MACE-MPA-0 (machine-learned potential) predicts that Hf5TaNbC3 (P3m1) has an energy of formation of -0.4 eV/atom.
BEEF-vdW predicts that Ag8Cd (No. 139) has an energy of formation of 0.0 eV/atom.
GGA-PBEsol gives Ta4CrFe3 (I4/mmm) (I4/mmm order with 42% unlike pairs) an energy of formation of -0.2 eV/atom.
HSE gives La2ScAlO6 (No. 12) an energy of formation of -3.5 eV/atom.
HSE gives AuSi2 (No. 61) (remark: doubtful: it includes the strain energy of another functional's geometry) an energy of formation of 0.1 eV/atom.
GGA-PBEsol gives U2Nb (No. 191) an energy of formation of 0.0 eV/atom.
r²SCAN gives Ca3MgZn2N2As2 (No. 6) an energy of formation of -0.9 eV/atom.
SevenNet-l3i5 (machine-learned potential) predicts that CrNbCN (P4/mmm) has an energy of formation of -0.3 eV/atom.
PET-OMat-S (machine-learned potential) predicts that MnFe3Pd (No. 107) has an energy of formation of 0.0 eV/atom.
r2SCAN+rVV10 gives Ga3Al3P4As2 (No. 156) (remark: doubtful: it includes the strain energy of another functional's geometry) an energy of formation of -0.6 eV/atom.
GGA-PBEsol predicts that LuTaSe4 (P2/c) has an energy of formation of -1.0 eV/atom.
PET-MAD-S 1.6 (machine-learned potential) gives Y4Ag3Zn (No. 123) an energy of formation of -0.3 eV/atom.